Ge2SbSe3 (P21/m) by vdW-DF-cx -> electronic DOS in a window of about ±0.4 eV centered on the Fermi energy 0.214 states/eV per atom
Ag2CuSbSe4 (I-42m) by AM05 -> electronic DOS in a window of about ±0.4 eV centered on the Fermi energy 0.354 states/eV per atom
MgSc4RuGa2 (R-3m) by PBEsol -> electronic DOS in a window of about ±0.4 eV centered on the Fermi energy 0.468 states/eV per atom
Mg3Y2Cu (R-3m), neutral Mg antisite on the Cu site (MgCu), 24-atom cell by LDA+SOC -> electronic DOS in a window of about ±0.4 eV centered on the Fermi energy 1.030 states/eV per atom
HfZr6In (P-6m2), Ta at the Zr position (TaZr) (site 1 of 2), 16.7% Ta by HSE06 -> electronic DOS in a window of about ±0.4 eV centered on the Fermi energy 0.676 states/eV per atom
Au8Ga3Sn2 (C2/m), Zn at the Ga position (ZnGa) (8-fold site), 1 in 6 by r2SCAN -> electronic DOS in a window of about ±0.4 eV centered on the Fermi energy 0.301 states/eV per atom
Cu3AsS2Se2 (Fmm2) by HSE06 -> electronic DOS in a window of about ±0.4 eV centered on the Fermi energy 0.018 states/eV per atom
CoPt4Ni3Si4 (Pm), neutral interstitial H atom (H_i), 24-atom cell by HSE06 -> electronic DOS in a window of about ±0.4 eV centered on the Fermi energy 0.153 states/eV per atom
RbWCl6 (R-3m) by r2SCAN (remark: doubtful: a missing or small moment may come from starting with too little spin, or none) -> electronic DOS in a window of about ±0.4 eV centered on the Fermi energy 0.888 states/eV per atom
HfZrTi2As2 (Cmcm) by SCAN+rVV10 -> electronic DOS in a window of about ±0.4 eV centered on the Fermi energy 0.530 states/eV per atom, enthalpy of mixing ΔH_mix from the I4/mmm end members ZrTiAs and HfTiAs 1.874 meV per atom
SrRh2SiGe (Cmme), Al at the Si position (AlSi), 1 in 6 by HSE06 -> electronic DOS in a window of about ±0.4 eV centered on the Fermi energy 0.328 states/eV per atom
Hf4Ti2Al3C3 (C2/c), neutral Al antisite on the Ti site (AlTi), 24-atom cell by vdW-DF3-opt1 -> electronic DOS in a window of about ±0.4 eV centered on the Fermi energy 0.407 states/eV per atom
Mg5Y6Bi (Immm), neutral Y vacancy (VY) (next to 2 Bi, 6 Mg and 6 Y), 24-atom cell by r2SCAN+SOC -> electronic DOS in a window of about ±0.4 eV centered on the Fermi energy 0.820 states/eV per atom
Hf4ZrSe8Te2 (P3m1), neutral Hf vacancy (VHf) (site 2 of 4), 45-atom cell by HSE12s -> electronic DOS in a window of about ±0.4 eV centered on the Fermi energy 0.095 states/eV per atom
Y4InSnC2 (P-6m2), Si at the In position (SiIn), 1 in 4 by vdW-DF2 -> electronic DOS in a window of about ±0.4 eV centered on the Fermi energy 0.469 states/eV per atom
AuCu (P-3m1), Ag at the Cu position (AgCu), 1 in 18 by r2SCAN+rVV10 -> electronic DOS in a window of about ±0.4 eV centered on the Fermi energy 0.297 states/eV per atom